DFT-PBEsol predicts that Ga7AlN4P4 (P3m1) (remark: without LO-TO splitting) has a highest Γ-point phonon frequency of 623 1/cm. DFT-PBEsol predicts that CuAgGeS2Te (Cm) (remark: without LO-TO splitting) has a highest Γ-point phonon frequency of 369 1/cm.